DFT results

When Sr2HfSnO6 in P4/m is calculated with PBEsol, the E_form is -2.9 eV/atom.

When Zn₂SSe in Pmn2₁, no. 31 is calculated with PBEsol, the E_form is -0.7 eV/atom.